Computed values

Task: estimate the vdW-DF result for In$_4$GaScSb$_6$ (Pmm2) (remark: doubtful: the gap is so narrow that the bands may be inverted).
Answer: direction-averaged hole mass m$_h$ (harmonic mean) 0.189 m₀

Task: estimate the DFT (LDA) result for Mg$_2$AgAlTe$_4$ (I$\bar{4}$2m).
Answer: direction-averaged hole mass m$_h$ (harmonic mean) 0.369 m₀

Q: What does rev-vdW-DF2 give for CI$_5$NS$_2$ (P$\bar{1}$) (remark: doubtful: two programs disagree under rev-vdW-DF2)?
A: The direction-averaged hole mass m$_h$ (harmonic mean) is 1.869 m₀.

Q: What does DFT-PBEsol give for beta′-MoO$_3$ (P = 3 GPa) (remark: doubtful)?
A: The direction-averaged hole mass m$_h$ (harmonic mean) is 2.283 m₀.

Task: estimate the BEEF-vdW result for ZrHfSnS6 (P3m1).
Answer: direction-averaged hole mass m$_h$ (harmonic mean) 0.429 m₀, G$_{Hill}$ 16.97 GPa, Young's modulus (Voigt–Reuss–Hill average) 42.08 GPa, C11 120.0 GPa and C12 24.70 GPa

Q: What does DFT (LDA) give for CsK$_2$InBr$_4$ (I4/mmm) (P = 1 GPa)?
A: The direction-averaged hole mass m$_h$ (harmonic mean) is 0.441 m₀.

Q: What does DFT (LDA) give for Ba$_2$SrO$_3$ (C2/m) (C2 configuration) (remark: doubtful)?
A: The direction-averaged hole mass m$_h$ (harmonic mean) is 0.957 m₀.

Q: What does mTASK give for CsNa$_2$TaSe$_3$O (Cm) (P = 3 GPa) (remark: doubtful)?
A: The direction-averaged hole mass m$_h$ (harmonic mean) is 1.328 m₀.

Task: estimate the DFT (LDA) result for C$_7$H$_4$Br$_2$O (P2$_1$/m) ((010)-plane biaxial strain: -1.5%).
Answer: direction-averaged hole mass m$_h$ (harmonic mean) 1.404 m₀

Q: What does WC give for Sr3ZrTi2O9 (Cmmm) (at 6 GPa)?
A: The direction-averaged hole mass m$_h$ (harmonic mean) is 1.262 m₀.

Task: estimate the DFT-r2SCAN result for chalcopyrite MgGeP$_2$.
Answer: direction-averaged hole mass m$_h$ (harmonic mean) 0.308 m₀ and 50th-percentile optical transition energy 4.698 eV

Task: estimate the rVV10 result for ScAl3P4S12Se4 (P1).
Answer: direction-averaged hole mass m$_h$ (harmonic mean) 1.623 m₀

Task: estimate the DFT-PBEsol result for Sc$_6$WO$_{12}$ (R$\bar{3}$) (-1% axial strain in the [1$\bar{1}$00] direction).
Answer: direction-averaged hole mass m$_h$ (harmonic mean) 1.102 m₀, strain-induced change in total energy 0.668 meV/atom and stress along the uniaxial loading direction (positive for tension) -1.718 GPa

Q: What does DFT-PBEsol give for CsMg3ZnPAs2 (Pmm2) (-1.5% biaxial strain in the (010) plane, other dimensions held)?
A: The direction-averaged hole mass m$_h$ (harmonic mean) is 0.368 m₀, the 50th-percentile optical transition energy is 3.837 eV, the strain-induced change in total energy is 3.090 meV/atom and the mean biaxial stress (tension positive) is -1.323 GPa.

Task: estimate the DFT (LDA) result for Ne (Im$\bar{3}$m) (remark: doubtful).
Answer: direction-averaged hole mass m$_h$ (harmonic mean) 3.921 m₀

Task: estimate the r2SCAN+D4 result for C$_9$H$_{11}$ClN$_2$O (P$\bar{1}$) (P = 1 GPa) (remark: doubtful).
Answer: direction-averaged hole mass m$_h$ (harmonic mean) 1.741 m₀

Task: estimate the DFT-r2SCAN result for Cd$_3$ZnTe$_4$ (R3m).
Answer: direction-averaged hole mass m$_h$ (harmonic mean) 0.219 m₀

Q: What does DFT-r2SCAN give for beta-TeO$_3$ (-2.4% axial strain in the [0001] direction)?
A: The direction-averaged hole mass m$_h$ (harmonic mean) is 2.776 m₀, the strain-induced change in total energy is 4.487 meV/atom and the stress along the uniaxial loading direction (positive for tension) is -5.067 GPa.

Task: estimate the DFT (LDA) result for C$_{12}$H$_{14}$Cl$_4$N$_4$O$_2$Pt (P$\bar{1}$) (P = 6 GPa) (remark: doubtful).
Answer: direction-averaged hole mass m$_h$ (harmonic mean) 4.553 m₀

Task: estimate the LAK result for RbCrTeO6 (P312) (at 5 GPa).
Answer: direction-averaged hole mass m$_h$ (harmonic mean) 2.697 m₀ and largest local magnetic moment (spin contribution) 1.215 μB

Q: What does r2SCAN-L give for ZnAl$_2$Se$_4$ (R$\bar{3}$m) ((0001)-plane biaxial strain: +3%)?
A: The direction-averaged hole mass m$_h$ (harmonic mean) is 0.835 m₀.

Task: estimate the MS2 result for KCaSbCl$_6$ (P312) (remark: doubtful).
Answer: direction-averaged hole mass m$_h$ (harmonic mean) 6.688 m₀

Task: estimate the TASK result for C$_8$H$_4$As$_2$ (P2$_1$/c) (P = 4 GPa).
Answer: direction-averaged hole mass m$_h$ (harmonic mean) 0.808 m₀

Task: estimate the DFT (LDA) result for CuGa$_2$PS$_2$ (I$\bar{4}$m2) (+3% axial strain in the [001] direction).
Answer: direction-averaged hole mass m$_h$ (harmonic mean) 0.231 m₀, strain-induced change in total energy 4.330 meV/atom and stress along the uniaxial loading direction (positive for tension) 2.529 GPa